Computed values

Compound  Space group  System  Theory  Remark  Surface energy [J/m²]
La2AgSi  P21/m  (010) surface, 6.6 Å film  HSE  doubtful: it includes the strain energy of another functional's geometry  0.9